a-Al₂O₃ functionalized with OH at 7.2 groups/nm², Cl atom (in Cl5Si2; bonded to Si; one of 5 alike) of the adsorbed product of the step O-H* + Si2Cl6 → O-Si(SiCl3)Cl2* + HCl (SiCl3 = trichlorosilyl), coverage 0.90 per nm² / r²SCAN on r²SCAN+rVV10 geometries (remark: one small patch, and a learned potential made the glass; the surface is metastable, as it has a lower form; the product may have lower forms) / Cl Bader charge (ground state): -0.74 e / Bader charge on Cl in the core-hole state, including the charge of the hole: 0.03 e / adsorbate's uptake of Bader electrons in response to core ionisation (overstates the charge transfer): 0.09 / difference between the highest and lowest initial-state Cl 2p3/2 shifts of like atoms: 0.31 eV
InGaZnO₄ (amorphous, surface OH: 6.9 nm⁻²), band of the scissor of SiH2 bonded to two O (one mode per cell) at the reacting site after the step O-SiH2(NHtBu)* + H2O → O-SiH2(OH)* + tBuNH2 (earlier: SiH2(NHtBu)2 binds at O-H and loses NHtBu as tBuNH2), 1.2 nm² cell / DFT-PBEsol (remark: not checked against measurements; one small patch, and a learned potential made the glass; the product may have lower forms; rough, from few k-points) / absolute IR intensity A per cell (E ∥ surface, both directions summed): 50 km/mol
one Nb atom on free-standing pristine monolayer 1T-PtS2 / r²SCAN+rVV10 (remark: this method missed its lab check) / energy at the penetration transition state, referenced to the free atom: -4.05 eV / transition-state energy for passing through the sheet, relative to bulk Nb: 2.71 eV
ordered Hf₀.₅Zr₀.₅O₂ (Pc), substitutional nitrogen impurity at the oxygen site complexed with a substitutional lanthanum impurity at the hafnium site (NO–LaHf), polar orthorhombic phase, Hf and Zr in alternate (001) planes, charge +2, on the O site with 2 Hf at 2.12 to 2.24 Å and 2 Zr at 2.15 to 2.26 Å, atom: N with 2 O at 1.44 to 1.45 Å, 1 Hf at 2.13 Å, 1 Zr at 2.24 Å and 1 La at 2.77 Å, part of the defect / DFT-r2SCAN / net Bader charge on N in the ground state: -0.24 e
nickel (Fm3̄m), kink on the close-packed B-type step (triangular microfacet) on the (111) surface, unreconstructed, from the vicinal (9 11 5) surface with kinks 6.1 Å apart and terraces 7.1 Å wide, mean over the Ni atoms with 9 neighbours within 2.94 Å / DFT-PBEsol / z − z_bulk (z along the outward normal of the vicinal surface): -0.02 Å / average relative bond-length change Δd/d_bulk: -0.7 % / centre of gravity of the occupied d states referenced to the Fermi energy: -1.84 eV / local magnetic moment: 0.69 μ_B
α-germanium, substitutional sulfur complexed with substitutional carbon (SGe–CGe), in its lowest form at each charge / DD-r²SCAN / relaxation volume in charge state 0: -16.9 Å^3 / biaxial strain coefficient of the formation energy, (001) plane, tensile strain positive, charge state q = 0: 101 meV/% / strain derivative of the defect formation energy for uniaxial stress along [110] (tensile strain positive), charge state 0, minimum over defect orientations: -16 meV/% / strain derivative of the defect formation energy for uniaxial stress along [110] (tensile strain positive), charge state 0, maximum over defect orientations: 115 meV/%
gaseous CF2=C=CF2, name: tetrafluoroallene / binary-encounter-Bethe (BEB) theory on G0W0 levels//ωB97X-D3(BJ) (remark: not checked against measurements) / total ionisation cross section σ_ion for 100 eV electrons: 9.45 Å² / total ionisation cross section σ_ion for 200 eV electrons: 8.52 Å² / total ionisation cross section σ_ion for 500 eV electrons: 5.56 Å² / total ionisation cross section σ_ion for 1000 eV electrons: 3.53 Å²
wurtzite ZnO (P63mc), In on Zn's site next to a vacancy of O, net spin 0 μB at charge +3 and 1 μB at charge +2, in a metastable form at charge +2 / DD-r²SCAN (remark: one charge is never the lowest (negative U); the pair isn't bound at some charges; one vibration describes it poorly; from an extrapolated curve; such barriers missed their lab check, and real ones can be far lower) / classical barrier for electron capture at charge state +3 (configuration-coordinate diagram): 0.26 eV / Marcus activation energy for electron capture by the defect in charge state +3: 0.05 eV / Marcus activation energy for hole capture by the defect in charge state +2: 0.00 eV
Al-for-Si substitution in the near-interface region of SiO₂ on polar-oriented 4H-SiC, 0.6 Å into the 4H-SiC from interface 1, the Si face, (0001), of 4H-SiC against SiO2 / DFT-HSE06 (remark: one site in one model; this method missed its lab check) / 0/-1 trap level above the valence band edge of 4H-SiC: 0.28 eV
bond-breaking step CH₃CH₂OH* → CH₃CHOH* + hydrogen adatom on ruthenium (0001) with a preadsorbed CH₂CHCH₂ density of 2.9 nm⁻², 1.02 nm² cell / RPBE//rev-vdW-DF2 (remark: not checked against measurements) / reaction energy with each species adsorbed separately: 0.38 eV
adsorbate-free Ti(0001), surface Ti atom (bonded to H and 9 Ti; 0.1 Å below the adsorbate-free surface's top heavy atom) beside reacted HCOOH (split into CHO2 (on Ti) and H (on Ti)), coverage 0.84 per nm² / RPBE ΔSCF on r²SCAN+rVV10 geometries (remark: its lab check passed, but had no case like this; other products may be lower) / binding energy of the Ti 2p3/2 photoemission line (zero at the Fermi level, calibrated using one measured line): 453.56 eV / Ti 2p3/2 core-level shift with respect to the substrate line: -0.17 eV
the aqueous equilibrium [Hg(CH3N5)(OH)(H2O)2]⁺ ⇌ [Hg(CH2N5)(OH)(H2O)] + H2O + H⁺, ligand, in any protonation state: 5-aminotetrazolate / ωB97M-V/C-PCM//B3LYP-D4 with no outer waters and a literature proton hydration energy (remark: the same calculation in ωB97M-V/SMD missed its lab check) / acidity constant pK_a at 25 °C: -0.9